Simulation summary

crystal, system, functional, remark, activation barrier from the adsorbed reactant [eV], energy of the transition state relative to the gas-phase reactant [eV], "energy of the transition state less that on the clean surface, both relative to the gas [eV]"
"IrCl(CO)3* → IrCl(CO)2* + CO* over IrAl(110) terminated by Al and Ir, CH3 precoverage 5.9 nm⁻²", 1.02 nm² cell, r²SCAN+rVV10//rev-vdW-DF2, the same calculation in rev-vdW-DF2 missed its lab check on clean surfaces' barriers, 0.32, -2.90, 0.44